DFT results

1. α-SrCN2 (Pnma), Ge-for-N substitution (Ge_N) (site 1 of 2), 1 of 16 replaced: HSE06 computed widest gap near the Fermi level 1.834 eV, computed gap between filled and empty levels 1.099 eV, net spin moment of the cell 1 μB, largest spin moment on one atom 0.108 μB